crystal	space group	functional	unscreened plasma frequency [eV]	Fermi-surface rms average of v_F [×10⁵ m/s]	ρ_0 × λ [×10⁻¹⁶ Ω m²]	ħω_p,min [eV]	maximum plasma frequency [eV]	ρ_0λ along the best axis [×10⁻¹⁶ Ω m²]
SmPdAs	P63mc	DFT-r2SCAN	1.59	2.86	74.4	1.10	1.78	62.0
Ba2Au3GaAl4	P-4m2	DFT-r2SCAN	4.26	5.56	16.3	2.43	4.93	12.3